DFT results

* TaNbCN (space group P4/mmm), +1.5% [001] uniaxial strain: DFT (PBEsol) near-Fermi-level density of states (DOS, window half-width ≈ 0.2 eV) 0.403 states/eV per atom, Fermi velocity averaged over the Fermi surface 8.145 10⁵ m/s
* BaTi₂Sb₂S (space group P4/mmm): DFT (PBEsol) near-Fermi-level density of states (DOS, window half-width ≈ 0.2 eV) 0.909 states/eV per atom, spin polarisation near the Fermi level 25.21 %, maximum local spin moment 0.612 Bohr magnetons
* RuIr (space group P4/mmm): optB88-vdW near-Fermi-level density of states (DOS, window half-width ≈ 0.2 eV) 0.945 states/eV per atom, Fermi velocity averaged over the Fermi surface 6.702 10⁵ m/s
* SnReS₃Se (space group P3m1): optB86b-vdW near-Fermi-level density of states (DOS, window half-width ≈ 0.2 eV) 0.501 states/eV per atom
* NbWCN (space group P3m1): DFT-LDA near-Fermi-level density of states (DOS, window half-width ≈ 0.2 eV) 0.148 states/eV per atom
* Hg₂SSe (space group R3̄m): DFT (PBE) near-Fermi-level density of states (DOS, window half-width ≈ 0.2 eV) 0.510 states/eV per atom, Fermi velocity averaged over the Fermi surface 4.975 10⁵ m/s
* NbTi₂O₆ (space group P3̄m1): PBE+U (remark: doubtful: the average over energy may be far from the value at the Fermi level itself, and can even change the other way) near-Fermi-level density of states (DOS, window half-width ≈ 0.2 eV) 0.539 states/eV per atom
* Ag₃Cu₂NiSn₂ (space group R3m), 8 GPa: DFT (PBE) near-Fermi-level density of states (DOS, window half-width ≈ 0.2 eV) 0.342 states/eV per atom